Zr4Ti2NbMoSi8 [Cm], -1.6% uniaxial deformation along [010]
functional: PBE
density of states N(E) averaged over approximately E_F ± 0.4 eV: 0.487 states/eV per atom
strain-induced change in total energy: 2.476 meV/atom
tension-positive uniaxial stress: -2.960 GPa

HfZr3Ti2N6 [Amm2]
functional: PBE
density of states N(E) averaged over approximately E_F ± 0.4 eV: 0.375 states/eV per atom